{"compound": "AlAgLa2S5", "space_group": "Cmc21", "method": "DFT (r2SCAN)", "calculated band gap [eV]": 1.6}
{"compound": "RhTl2K3O6", "space_group": "C2/m", "method": "DFT (r2SCAN)", "electrons per atom (filled shells, Rh 4d)": 7.2, "band centre from the valence band top (filled shells, Rh 4d) [eV]": -2.23, "electrons per atom (filled shells, O 2p)": 5.0, "band centre from the valence band top (filled shells, O 2p) [eV]": -3.05}
{"compound": "Fr2Np3O14Te2", "space_group": "P-1", "system": "237Np Mössbauer spectrum", "method": "DFT (r2SCAN)", "mean isomer shift against NpAl2 [mm/s]": -50}
{"compound": "AcNa4O4", "space_group": "C2/m", "method": "DFT (r2SCAN)", "site moments (Ac) [μB]": 0.07}